Computed values

Task: estimate the HSE06 result for orthorhombic Lu5TiZn6 (Immm, orthorhombic) (with the lattice vectors of Y5TiZn6).
Answer: electronic DOS in a window of about ±0.4 eV centered on the Fermi energy 0.480 states/eV per atom, spin polarization P close to the Fermi level -3.47 % and largest local spin magnetic moment μ_spin 1.625 Bohr magnetons

Task: estimate the PBEsol result for orthorhombic FePd3Au (Cmcm, orthorhombic) (with the lattice vectors of FePd3Cu).
Answer: calculated bandgap 0.00 eV

Q: What does PBEsol+DMFT give for cubic MnIr2Sn (Fm-3m, cubic)?
A: The largest long-lived d-shell local moment in the paramagnetic state is 3.896 Bohr magnetons and the largest instantaneous d-shell magnetic moment is 4.000 Bohr magnetons.

Task: estimate the SevenNet-0 (machine-learned potential) result for cubic Hf6WSi (Pm-3, cubic).
Answer: polycrystalline longitudinal sound velocity 3.524 km/s, isotropic aggregate VS 1.530 km/s and elastic Debye temperature θD 191.1 K

Task: estimate the rVV10 result for orthorhombic C5H3I2N (Fmm2, orthorhombic) (+0.75% [100] uniaxial strain).
Answer: conduction-band effective mass 0.86 m_0

Task: estimate the PBEsol result for rhombohedral Mo3Ru3Ga2 (R3m, rhombohedral) (ε_biax = +3% in the (0001) plane, all other strains zero).
Answer: electronic DOS in a window of about ±0.2 eV centered on the Fermi energy 0.478 states/eV per atom, strain energy per atom 42.50 meV per atom and avg. in-plane stress (+ = tension) 14.67 GPa

Q: What does HSE03 give for tetragonal Mn2CoGe (P4/mmm, tetragonal) (remark: doubtful: it relaxed to a cell whose proportions differ from the given one's by over 8%)?
A: The volume per atom is 14.9 Å³/atom.

Q: What does HSE06+D3 give for monoclinic MgV2O2F8 (C2/m, monoclinic) ((001)-plane biaxial strain: -2%)?
A: The calculated bandgap is 5.49 eV.

Q: What does HSEsol+SOC give for monoclinic Y3Sc2SiTe5 (C2/m, monoclinic) ((010)-plane biaxial strain: -1.6%)?
A: The electronic DOS in a window of about ±0.4 eV centered on the Fermi energy is 0.239 states/eV per atom.

Task: estimate the PET-OMAD-S (machine-learned potential) result for rhombohedral Zr5Al2C3 (R-3m, rhombohedral).
Answer: C44 84.00 GPa, Poisson's ratio (Voigt–Reuss–Hill average) 0.226, polycrystalline longitudinal sound velocity 6.468 km/s, isotropic aggregate VS 3.848 km/s and elastic Debye temperature θD 502.0 K

Task: estimate the OFR2 result for cubic Nb6MnMg (Pm-3, cubic) (-1.6% [111] uniaxial strain).
Answer: volume per atom 16.8 Å³/atom

Task: estimate the PBEsol result for hexagonal NbIrCo (P6_3/mmc, hexagonal).
Answer: lowest optical phonon frequency at Γ (imaginary shown as negative) 109.2 cm⁻¹

Task: estimate the LDA result for Mn2FeAs (F-43m).
Answer: μ_orb of the most magnetic element 0.017 Bohr magnetons

Q: What does PBEsol give for monoclinic CoTi2S4 (C2/m, monoclinic)?
A: The heat of formation is -1.28 eV per atom.

Q: What does Stillinger-Weber (force field) give for rhombohedral Hg7Se5Te2 (R3m, rhombohedral) ((0001)-plane biaxial strain: +1.5%)?
A: The volume per atom is 30.1 Å³/atom.

Q: What does r2SCAN give for tetragonal CrMnPt4Al2 (P4/mmm, tetragonal) (remark: not the ground state)?
A: The heat of formation is -0.81 eV per atom.